Compound & Case & Theory & Remark & E$_{seg}$,min (from a bulk Rh substitutional site, negative if bound) [eV] \\
\hline
fcc Rh Σ9 (114)[1-10] symmetrical tilt grain boundary with Mn impurity & A = 1.23 nm² per solute & r²SCAN & this method missed its lab check & -0.34 \\